First-principles data

When trigonal GaAsSiS [P3m1] is calculated with rev-vdW-DF2 (remark: without LO-TO splitting), the top zone-centre optical mode is 444 1/cm.
When BaSrSbI [R3m] is calculated with optB88-vdW, the Debye temperature from elastic constants is 166.6 K.
We ran DFT-PBEsol on cubic CuNiYMg [F-43m] and found that its Debye temperature from elastic constants is 290.7 K.
We ran DFT-PBEsol on TiSb2 [I4/mmm] and found that its calculated band gap Eg is 0.00 eV.
We ran DFT-r2SCAN on monoclinic In₂CaSiGe [C2/m] (remark: without LO-TO splitting) and found that its top zone-centre optical mode is 293 1/cm.
When hexagonal WSnS₄ [P-6m2] is calculated with r²SCAN+D3(BJ), the N(E) within ~0.2 eV of EF is 0.057 states/eV per atom.
When tetragonal ordered TaSi₁.₅Ge₀.₅C₂ [I-4m2] (-4.5% biaxial strain parallel to (110)) is calculated with DFT-HSE06, the V/N is 13.1 Å³/atom.
We ran DFT-r2SCAN on rhombohedral Cu₃K₂CsAs₂ [R-3m] and found that its calculated band gap Eg is 1.32 eV.
When orthorhombic PdCoNb [Imm2] is calculated with DFT-HSE06 (remark: doubtful; without LO-TO splitting), the top zone-centre optical mode is 241 1/cm.
When cubic ordered Zn₀.₇₅Hg₀.₂₅Sn₂ [Pm-3m] is calculated with DFT-PBEsol, the calculated band gap Eg is 0.00 eV.
We ran DD-r²SCANH+SOC on monoclinic Pb₂SrO₂I₂ [C2/m] and found that its calculated lowest direct bandgap is 3.775 eV.
We ran DFT-PBEsol on tetragonal PdCu₂Cr [P4/mmm] and found that its C12 is 133.5 GPa, its C13 is 142.0 GPa, its C33 is 198.9 GPa, its C44 is 101.0 GPa, its maximum site-projected spin moment is 3.324 μB and its isotropic Poisson ratio (VRH) is 0.331.
We ran evGW@r²SCAN on CdHg2ZnS4 [Cm] (-0.5% uniaxial strain along [100]) and found that its calculated lowest direct bandgap is 1.389 eV.
When tetragonal ordered YSc₀.₅In₀.₅N₂ [P4/mmm] (-1.5% biaxial strain parallel to (001)) is calculated with DFT-HSE06, the V/N is 13.0 Å³/atom.
We ran PET-OMat-S (machine-learned potential) on tetragonal ordered MgIn₀.₇₅Ga₀.₂₅ [P4/mmm] and found that its V/N is 22.5 Å³/atom.
When trigonal SnScTe₃ [P-31m] is calculated with SCAN+rVV10, the ΔHf is -0.70 eV/atom.